Calculated properties

According to SevenNet-0 (machine-learned potential), Nb2W2C3 (space group I4/mmm) has an elastic modulus C44 of 48.83 GPa, a ν_H of 0.390, a polycrystalline longitudinal sound velocity of 6.108 km/s, a shear sound speed (polycrystalline) of 2.598 km/s and an elastic Debye temperature θ_D of 378.8 K.
According to SevenNet-l3i5 (machine-learned potential), delafossite CuAlO2 (space group R-3m) has an elastic modulus C44 of 33.54 GPa, a ν_H of 0.315, a polycrystalline longitudinal sound velocity of 7.340 km/s, a shear sound speed (polycrystalline) of 3.812 km/s and an elastic Debye temperature θ_D of 585.2 K.